Computed values

RPBE run on S at the Σ5 (210)/[001] symmetric tilt GB in body-centred cubic W, 1 solute atom per 0.90 nm² (remark: the same calculation in r2SCAN missed its lab check) finished: energy change on moving the solute from a substitutional site in bulk W to the most stable segregation site = -3.12 eV